Computed values

| Formula | Symmetry | Case | Method | Result |
|---|---|---|---|---|
| RbSb2Zn | P2_1/c | temperature: 300 | Boltzmann equation in r2SCAN | r2SCAN BTE lattice thermal conductivity at room temperature, averaged over x, y and z 0.28 W m⁻¹ K⁻¹; worst-direction phonon thermal conductivity k_ph at room temperature (Boltzmann transport, r2SCAN) 0.17 W m⁻¹ K⁻¹; r2SCAN Boltzmann-transport lattice thermal conductivity anisotropy (highest/lowest direction) at room temperature 2.46 |
| BaSi2B2O8 | P-3 | temperature: 300 | Boltzmann equation in r2SCAN | r2SCAN BTE lattice thermal conductivity at room temperature, averaged over x, y and z 4.35 W m⁻¹ K⁻¹; smallest principal value of the lattice thermal conductivity tensor at room temperature calculated with the r²SCAN functional 1.07 W m⁻¹ K⁻¹; maximum-to-minimum directional phonon thermal conductivity ratio at room temperature from the r²SCAN functional 5.6; r2SCAN average phonon linewidth-to-frequency ratio at room temperature 2.9 %; fraction of the phonon thermal conductivity carried by interband tunneling at room temperature (r2SCAN BTE) 10 % |
| N2Se3Tb4 | C2/m | temperature: 300 | Boltzmann equation in r2SCAN | r2SCAN BTE lattice thermal conductivity at room temperature, averaged over x, y and z 4.88 W m⁻¹ K⁻¹; smallest principal value of the lattice thermal conductivity tensor at room temperature calculated with the r²SCAN functional 3.39 W m⁻¹ K⁻¹; maximum-to-minimum directional phonon thermal conductivity ratio at room temperature from the r²SCAN functional 2.0; r2SCAN average phonon linewidth-to-frequency ratio at room temperature 0.9 %; fraction of the phonon thermal conductivity carried by interband tunneling at room temperature (r2SCAN BTE) 2 % |
| Ca3O4Pd | Immm | - | Boltzmann equation in r2SCAN+rVV10 | r2SCAN BTE lattice thermal conductivity at room temperature, averaged over x, y and z 5.43 W m⁻¹ K⁻¹ |
| DyThSbO2 | P4/nmm | temperature: 300 | Boltzmann equation in r2SCAN | r2SCAN BTE lattice thermal conductivity at room temperature, averaged over x, y and z 6.87 W m⁻¹ K⁻¹; smallest principal value of the lattice thermal conductivity tensor at room temperature calculated with the r²SCAN functional 2.65 W m⁻¹ K⁻¹; maximum-to-minimum directional phonon thermal conductivity ratio at room temperature from the r²SCAN functional 3.4; r2SCAN average phonon linewidth-to-frequency ratio at room temperature 1.4 %; fraction of the phonon thermal conductivity carried by interband tunneling at room temperature (r2SCAN BTE) 2 % |
| BaCuS3Y | Cmcm | temperature: 300 | Boltzmann equation in r2SCAN+rVV10 | r2SCAN BTE lattice thermal conductivity at room temperature, averaged over x, y and z 3.07 W m⁻¹ K⁻¹; fraction of the phonon thermal conductivity carried by interband tunneling at room temperature (r2SCAN BTE) 4 % |